Simulation summary

near-interfacial nitrogen vacancy in the Si3N4/GaN(1-100) system (2.5 Å into the amorphous Si3N4 from interface 2, at a site bonded to 3 Si) was studied in HISS (remark: one site in one model; the same calculation in HSE06 missed its lab check), where its effective electron correlation energy, U_eff, of the defect in charge state +1 equals 2.45 eV and its effective electron correlation energy, U_eff, of the defect in charge state 0 equals 0.69 eV.